DFT results

GaAl2P3 (gallium aluminum phosphide) (Cmc2_1), (110) facet, 7.6 Å film
functional: optB86b-vdW
E_vac − E_CBM: 3.95 eV

NaMg2InSe4 (sodium magnesium indium selenide) (I-42m), (100) facet, 9.4 Å film
functional: r2SCAN+D3(BJ)
E_vac − E_CBM: 3.87 eV

WTi2SiC4 (P3m1), (11-20) surface, 4.8 Å film
functional: DFT (LDA)
E_vac − E_CBM: 3.88 eV

NaMgCuF6 (sodium magnesium copper fluoride) (P312), (11-20) facet, 10.3 Å film
functional: DFT-HSE06
remark: doubtful: the run may have ended in a false, metastable or unconverged electronic or spin state
E_vac − E_CBM: 6.95 eV

Ba3Al2Ge4 (barium aluminum germanide) (C2/m), (010) facet, 8.7 Å film
functional: DFT-HSE06
remark: doubtful
E_vac − E_CBM: 2.94 eV

LiSb3O4Cl2 (Amm2), (110) facet, 7.5 Å film
functional: HISS
E_vac − E_CBM: 2.95 eV

MgSn4ZnO6 (magnesium tin zinc oxide) (Cm), freestanding sheet, 2 layers
functional: DFT (LDA)
remark: doubtful
E_vac − E_CBM: 3.65 eV

TlAuI6 (thallium gold iodide) (C2/m), (010) facet, 11.2 Å film
functional: optB88-vdW
E_vac − E_CBM: 5.12 eV